chalcopyrite copper indium ditelluride, (101)-oriented surface by r2SCAN+rVV10 → surface energy 0.5 J m-2
Ga₂TeSe₂ (space group I4₁md) by hybrid DFT (HSE06) → computed band-gap energy 2.5 eV
Au₃Pb (space group Pm3̄m) by DFT (r2SCAN) → total magnetic moment per atom 0.0 Bohr magnetons per atom
MoRu₈ (space group I4/mmm) by DFT (r2SCAN) → D_calc 12.11 g cm⁻³, signed distance to the hull of all other phases (positive above) 139 meV/atom, E_coh per atom 6.11 eV/atom, density of states at the Fermi energy 1.08 per eV per atom